| formula | system | method | remark | result |
|---|---|---|---|---|
| a-InGaZnO4 cooled at a rate of 270 × 10¹² K/s | O atom (bonded to 2 In and 1 Ga; to 2 In, 1 Ga and 1 Zn without the defect; 3.37 Å from the defect) at an O vacancy (charge +2; the missing O was bonded to 2 In and 1 Ga; nearest metals Ga at 2.1 Å, In at 2.4 Å, In at 2.8 Å, Ga at 3.5 Å and In at 3.8 Å) | r2SCAN | such values missed their lab check; a learned potential made the glass; includes a lasting rearrangement of the glass; the sign means little, as η is near 1 | quadrupole coupling C_Q of ¹⁷O -4.93 MHz; field-gradient asymmetry η 0.97 |
| indium zinc oxide (amorphous, 5 In per 1 Zn) | O atom (bonded to 3 In and 1 Zn; 3.17 Å from the defect) at an O vacancy holding one H (charge +1; as H on metal; the missing O was bonded to 3 In; nearest metals In at 2.1 Å, In at 2.3 Å, In at 2.5 Å, In at 3.1 Å and In at 3.2 Å) | r2SCAN | such values missed their lab check; a learned potential made the glass | quadrupole coupling C_Q of ¹⁷O 1.36 MHz; field-gradient asymmetry η 0.34 |
| gallium zinc oxide (amorphous, 1 Ga per 1 Zn) | O atom (bonded to 2 Ga and 1 Zn; 2.94 Å from the defect) at interstitial H (charge -1; as H on metal; nearest metals Zn at 1.7 Å, Zn at 1.9 Å, Ga at 2.4 Å, Ga at 3.2 Å and Zn at 3.3 Å) | HSE06 on r2SCAN geometries | such values missed their lab check; a learned potential made the glass; usually not the lowest form at this charge | quadrupole coupling C_Q of ¹⁷O 4.99 MHz |
| amorphous In-Ga-Zn oxide (In:Ga:Zn = 4:2:3) | O atom (bonded to 3 In and 1 Zn; 3.67 Å from the defect) at interstitial H (charge +1; as a hydroxyl; nearest metals Ga at 2.4 Å, In at 2.7 Å, Ga at 2.8 Å, In at 2.8 Å and In at 2.8 Å) | LAK on r2SCAN geometries | such values missed their lab check; a learned potential made the glass | quadrupole coupling C_Q of ¹⁷O -2.10 MHz |